DFT results

Compound	Space group	Functional	Result
Sr4Pt2Au	R-3m	r²SCAN	formation enthalpy -0.75 eV per atom
Au$_2$Ga$_3$	P$\bar{3}$m1, trigonal	r²SCAN	Bader volume averaged over Au sites 24.0 Å³; Bader volume averaged over Ga sites 15.6 Å³
WFe$_3$Al$_2$	P4/mmm, tetragonal	r²SCAN	density of states at the Fermi level with spin-orbit coupling 0.50 per eV per atom; binding energy per atom relative to free atoms (SOC included) 4.85 eV per atom
CoInCrS$_3$	P2$_1$/m, monoclinic	r²SCAN	total magnetic moment per atom 0.00 Bohr magnetons per atom